Calculated properties

Within PBE, As2CoFe (space group Pmn21) (+2.4% (001) biaxial strain) (remark: doubtful) is found to have a density of states within about 0.2 eV of the Fermi energy of 0.392 states/eV per atom.
FeLiO4Sb (space group Imma) was studied in PBE+U, where its length of lattice vector a equals 6.076 Å, its b equals 6.220 Å and its c lattice constant equals 9.004 Å.
Within r2SCAN, As2Ga3P (space group Cc) (+0.75% (010) biaxial strain) is found to have a computed minimum vertical band gap of 1.261 eV.
Within optB88-vdW, WSnS4 (space group P-6m2) is found to have a formation enthalpy of -0.5 eV/atom.
ScAlAs2 (space group P3m1) (at 4 GPa) was studied in GW (G0W0 from PBEsol), where its computed electronic band gap equals 2.2 eV.
Within PBEsol, TaVN2 (space group P4/mmm) (at 2.5 GPa) is found to have a volume change of -0.709 %.
Within PBEsol, ZrMo3Si8 (space group C222) is found to have a computed electronic band gap of 0.0 eV.
AsIn3Sb2 (space group P3m1) was studied in PBE, where its atomic volume equals 35 A^3/atom.
Within r2SCAN+D3(BJ), CHf2Se2 (space group I4/mmm) (at the lattice parameters of Hf2CS2) is found to have a mean NN distance of 2.399 Å and an average distance from the Se site to its 4 nearest neighbors of 2.756 Å.
Within PBE, AsNiPd (space group P-62m) is found to have an atomic volume of 14 A^3/atom.
Ba2HfO6Zr (space group Fm-3m) was studied in PBEsol, where its atomic volume equals 14 A^3/atom.
Within rVV10, spinel CuRh2S4 (space group Fd-3m) (remark: doubtful: it includes the strain energy of another functional's geometry) is found to have a formation enthalpy of -0.5 eV/atom.